| Compound | Space group | System | Method | Remark | Result |
|---|---|---|---|---|---|
| akimotoite (MgSiO3) | - | CB electrons | r2SCAN+SOC | - | maximum power factor per unit relaxation time (PF/τ) at 300 K 2.7 ×10¹⁰ W/(m K² s); maximum power factor per unit relaxation time (PF/τ) at 600 K 7.4 ×10¹⁰ W/(m K² s); maximum power factor per unit relaxation time (PF/τ) at 900 K 13 ×10¹⁰ W/(m K² s) |
| rhombohedral Ni2GaSbO6 | #146 | - | r2SCAN+U | - | volume 10.3 Å³ per atom |
| orthorhombic Hg2BeTe3 | #36 | hole carriers | r2SCAN+SOC | The undoped crystal's own electrons and holes change the coefficient by 10 μV/K or more up to 10¹⁸ per cm³ at 900 K, and the second set's often at heavier doping and lower temperature too. Those values hang on the gap, and on giving electrons and holes the same relaxation time. r2SCAN usually makes a gap too narrow. HSE06 gives these bands a gap of 0.93 eV | maximum PF/τ at 300 K with a Seebeck coefficient of at least 100 μV/K in magnitude 3.4 ×10¹⁰ W/(m K² s) |
| C2H6KN4O4P | Fdd2 | - | r2SCAN and r2SCAN+rVV10 | signs depend on the cell's orientation | electro-optical coefficient r42 1.51 pm/V; electro-optical coefficient r13 -1.43 pm/V; electro-optical coefficient r51 -1.26 pm/V; electro-optical coefficient r23 0.68 pm/V; electro-optical coefficient r33 -0.07 pm/V |